According to the Wannier-Mott model (on r2SCAN's masses and permittivity), trisodium arsenide (space group #185) (remark: by the Wannier-Mott model) has a calculated exciton binding energy E_b accounted for in the optical band gap of 0.02 eV.
At the G0W0 with the Bethe-Salpeter equation (from r2SCAN) level, TiSn2O6 (space group Pbcn) (remark: only a ceiling) shows a calculated exciton binding energy E_b accounted for in the optical band gap of 0.48 eV.
According to the Wannier-Mott model (on r2SCAN's masses and permittivity), wurtzite zinc(II) oxide (space group #186) (remark: by the Wannier-Mott model) has a calculated exciton binding energy E_b accounted for in the optical band gap of 0.10 eV.
At the the Wannier-Mott model (on r2SCAN's masses and permittivity) level, ordered Mg0.2Zn0.8S (space group #31) (remark: by the Wannier-Mott model) shows a calculated exciton binding energy E_b accounted for in the optical band gap of 0.08 eV.
According to the Wannier-Mott model (on r2SCAN's masses and permittivity), Sc3RhS6 (space group F222) (remark: by the Wannier-Mott model) has a calculated exciton binding energy E_b accounted for in the optical band gap of 0.09 eV.
At the the Wannier-Mott model (on r2SCAN's masses and permittivity) level, Ga2MgP4Si (space group #82) (remark: by the Wannier-Mott model) shows a calculated exciton binding energy E_b accounted for in the optical band gap of 0.03 eV.
At the the Wannier-Mott model (on r2SCAN's masses and permittivity) level, chalcopyrite lithium gallium ditelluride (remark: by the Wannier-Mott model) shows a calculated exciton binding energy E_b accounted for in the optical band gap of 0.05 eV.
According to the Wannier-Mott model (on r2SCAN's masses and permittivity), GaN11P6 (space group #8) (remark: by the Wannier-Mott model) has a calculated exciton binding energy E_b accounted for in the optical band gap of 0.23 eV.
According to the Wannier-Mott model (on r2SCAN's masses and permittivity), F3GaIn5O9Tl (space group #1) (remark: by the Wannier-Mott model) has a calculated exciton binding energy E_b accounted for in the optical band gap of 0.16 eV.
At the the Wannier-Mott model (on r2SCAN's masses and permittivity) level, ordered Cd0.75Zn0.25Te (space group #215) (remark: by the Wannier-Mott model) shows a calculated exciton binding energy E_b accounted for in the optical band gap of 0.02 eV.
According to the Wannier-Mott model (on r2SCAN's masses and permittivity), Al2As3In (space group #9) (remark: by the Wannier-Mott model) has a calculated exciton binding energy E_b accounted for in the optical band gap of 0.01 eV.
At the the Wannier-Mott model (on r2SCAN's masses and permittivity) level, 15R-SiC (space group R3m) (remark: by the Wannier-Mott model) shows a calculated exciton binding energy E_b accounted for in the optical band gap of 0.08 eV.